Computed values

cubic GaAs (#216), Bi substituting for As at an intrinsic stacking fault (ISF) on (111), charge 0 by r2SCAN (VASP) -> Bader charge of Bi (on the site nearest the fault plane) -0.3 e, shortest Bi-Ga distance (on the site nearest the fault plane) 2.643 Å, displacement of Bi off its site (on the site nearest the fault plane) 0.02 Å, Bader charge of Bi (far from the fault) -0.3 e, shortest Bi-Ga distance (far from the fault) 2.638 Å, displacement of Bi off its site (far from the fault) 0.00 Å
hexagonal SiC (#186), Bi_Si at the (4,4) quadruple Shockley stacking fault (4SSF) on (0001), 4H polytype, Zhdanov numbers counted towards the Si face, charge +1 by r2SCAN (VASP) -> Bader charge of Bi (on the site nearest the fault plane) 1.3 e, shortest Bi-C distance (on the site nearest the fault plane) 2.139 Å, displacement of Bi off its site (on the site nearest the fault plane) 0.00 Å, Bader charge of Bi (far from the fault) 1.3 e, shortest Bi-C distance (far from the fault) 2.139 Å, displacement of Bi off its site (far from the fault) 0.00 Å
Bi single atom on suspended monolayer h-BN with a single V_N defect, where it lands from above by r2SCAN+rVV10 -> Bader charge of Bi 0.08 e, Hirshfeld moment of Bi 0.00 μB, net spin moment 0 μB, shortest Bi-B distance 2.31 Å
hexagonal GaN (#186), Bi substituting for N at a prismatic stacking fault (PSF) on (11-20), with a shift of 1/2[1-101], charge 0 by r2SCAN -> Bader charge of Bi (on the site nearest the fault plane) -0.66 e, distance from Bi to its nearest atom (on the site nearest the fault plane) 2.437 Å, Bader charge of Bi (far from the fault) -0.75 e, distance from Bi to its nearest atom (far from the fault) 2.417 Å, relaxation volume (far from the fault) 26.6 Å³